Simulation summary

Compound & Symmetry & System & Theory & Result \\
\hline
trigonal chromium(III) sulfide & - & (10$\bar{1}$0) surface plane, Cr$_{3}$S$_{4}$-terminated, with Cr$_{2}$S$_{4}$ beneath & r2SCAN meta-GGA & height of occupied surface states above the valence-band maximum (VBM) 0.46 eV; scalar surface stress ½ Tr f (positive if tensile) 0.2 N/m \\
SrMn(CO$_{3}$)$_{2}$ & R$\bar{3}$ & (10$\bar{1}$4) surface plane, O-terminated, with O and SrMnC$_{2}$O$_{2}$ beneath & r²SCAN+U & height of occupied surface states above the valence-band maximum (VBM) 0.10 eV; scalar surface stress ½ Tr f (positive if tensile) 1.4 N/m \\
NiV$_{2}$Te$_{2}$O$_{10}$ & P$\bar{1}$ & (010) surface plane, Te-terminated, with O beneath & r²SCAN+U & height of occupied surface states above the valence-band maximum (VBM) 0.25 eV; scalar surface stress ½ Tr f (positive if tensile) 0.5 N/m \\
Ba$_{2}$CrNbO$_{6}$ & P6$_{3}$/mmc & (11$\bar{2}$2) surface plane, terminated by O (out of BaO$_{3}$), with a half layer of BaO, O, Nb, BaO$_{2}$ (out of BaO$_{3}$), Cr, BaO$_{3}$, Cr, BaO$_{3}$, Nb, O, BaO, O, Nb, BaO$_{3}$ and Cr beneath & r²SCAN+U & height of occupied surface states above the valence-band maximum (VBM) 0.32 eV; empty surface state depth below E$_{C}$ 0.25 eV; scalar surface stress ½ Tr f (positive if tensile) 0.0 N/m \\
Mg₃MnH₇ & P6₃/mmc, hexagonal & (213̄0) facet, terminated by half a layer of H, with 2 H (out of Mg₂H₃), Mg₂H (out of Mg₂H₃), half a layer of H and Mg₂Mn₂ beneath & r2SCAN meta-GGA & height of occupied surface states above the valence-band maximum (VBM) 0.41 eV; scalar surface stress ½ Tr f (positive if tensile) 0.6 N/m \\
CsYMo$_{2}$O$_{8}$ & P2/c & (101) surface plane, O-terminated, with O and 2 O beneath & r2SCAN meta-GGA & height of occupied surface states above the valence-band maximum (VBM) 0.29 eV; scalar surface stress ½ Tr f (positive if tensile) 0.4 N/m \\
CaAs$_{2}$O$_{6}$ & P$\bar{3}$1m & (10$\bar{1}$1) surface plane, O-terminated, with O and As beneath & r2SCAN meta-GGA & height of occupied surface states above the valence-band maximum (VBM) 0.83 eV; scalar surface stress ½ Tr f (positive if tensile) 1.2 N/m \\
Ta3O7F & Cmmm & (100) surface, ending in 2 O over Ta3O3F & r2SCAN meta-GGA & height of occupied surface states above the valence-band maximum (VBM) 0.47 eV; scalar surface stress ½ Tr f (positive if tensile) 3.3 N/m \\